Calculations on GaAl2N3 (Cmc21) (wavelength: 213, thickness: 1000, diameter: 30, bias: 2, gap: G0W0, bands: semilocal) with G0W0@r2SCAN, with r2SCAN's spin-orbit correction yield a computed photodiode band gap of 5.36 eV.